First-principles data

InAl4N5 (P2_1) | hybrid DFT (HSE06) | volume 11.2 Å³ per atom
InAsS4 (I-4) | TASK | theoretical band gap 2.73 eV
Sc3Ga5 (Pnma) | DFT (r2SCAN) | shear modulus 37 GPa | Young's modulus 98 GPa
BSF (P6_3mc), temperature: 300, grain: 20 | r2SCAN+rVV10 | lattice thermal conductivity along c at 300 K by the Boltzmann equation in r2SCAN 1.26 W/(m K)
CuCdAuSiTe4 (I-4), temperature: 300, bands: hse06, doping: 19 | Boltzmann transport at a constant relaxation time (r2SCAN's bands fitted to HSE06's, with spin-orbit coupling) | Seebeck coefficient with 10¹⁹ holes per cm³ at 300 K from the bands alone 210 μV/K | conductivity mass with 10¹⁹ holes per cm³ at 300 K 0.40 mₑ | complexity factor with 10¹⁹ holes per cm³ at 300 K 1.3 | peak power factor with holes at 300 K for 10 fs 4.9 μW/(cm K²) | peak power factor with holes at 300 K for 10 fs along the best axis 5.0 μW/(cm K²) | ratio of the best axis's peak power factor with holes at 300 K to the worst axis's at that doping 1.1
hexagonal cadmium(II) sulfide | DFT (r2SCAN) | formation energy -0.81 eV per atom [observed: formation enthalpy -162 kJ/mol, or -0.84 eV/atom (α (hexagonal), 298 K)]
Pr2ReC2 (Pnma) | DFT (r2SCAN) | volume 18.8 Å³ per atom
HfSnO4 (Cmmm), temperature: 300 | hybrid DFT (HSE06) | lattice thermal conductivity along c at 300 K by the Boltzmann equation in HSE06 47.93 W/(m K)
CaCo3Ti4O12 (R3) | r2SCAN+U, with HSE06's ε∞ | static dielectric constant 78.4
CrFeB8 (P2_1/c) | DFT (r2SCAN) | largest atomic moment 0.82 μB | magnetisation 0.00 T | size of the spin polarisation at Fermi level 0.00 % | lead of parallel spins over the best other order -14.3 meV per magnetic atom
GeSb4SiO7(BO3)2 (P1) | hybrid DFT (HSE06) | theoretical least direct gap 5.17 eV | theoretical band gap with spin-orbit coupling 5.09 eV | density 2.91 g/cm³ | energy above competing phases 60 meV/atom
cubic zirconium vanadate (Pa-3) | DFT (r2SCAN) | volume 17.7 Å³ per atom
ZnO (F-43m), temperature: 300 | Boltzmann equation in PET-MAD, on a structure that the potential relaxed and DFT didn't | mean lattice thermal conductivity at 300 K by the Boltzmann equation in a learned potential 65.58 W/(m K) | lattice thermal conductivity in its best direction at 300 K by the Boltzmann equation in a learned potential 65.58 W/(m K) | lattice thermal conductivity in its worst direction at 300 K by the Boltzmann equation in a learned potential 65.58 W/(m K) | ratio of the best direction's lattice thermal conductivity to the worst's at 300 K by the Boltzmann equation in a learned potential 1.00 | mean lattice thermal conductivity with one isotope of each element at 300 K by the Boltzmann equation in a learned potential 73.95 W/(m K) | mean width of the phonons, as a share of their frequency, at 300 K by the Boltzmann equation in a learned potential 0.63 % [observed: ZnO (P63mc): thermal conductivity 0.6 W/(cm K)]
WMo7O24 (P1) | r2SCAN+U | density 4.82 g/cm³ | energy above competing phases 2 meV/atom
Ca5MnCl12 (C2/m) | r2SCAN+U+rVV10 | density 2.36 g/cm³ | energy above competing phases 33 meV/atom
Ba3Bi4O12 (P4/mmm) | DFT (r2SCAN) | bulk modulus 121 GPa